1. NaMn3O6 (C2/m), (010) surface, 4.2 Å film: r2SCAN+rVV10 calculated band gap 0.31 eV
2. monoclinic InGaAl4P2Sb4 (Cm): hybrid DFT (HSE06) calculated band gap 1.37 eV
3. triclinic Zn2Si2Bi3P (P1): SG4 calculated band gap 0.00 eV
4. tetragonal Y4RuPt3 (P4/mmm): hybrid DFT (HSE06) calculated band gap 0.00 eV